First-principles data

La7Pt2Te2 [Imm2], Zr substituting for La (3-fold site), 1 in 21 by MACE-MPA-0 (machine-learned potential) → substitutional energy 1.5 eV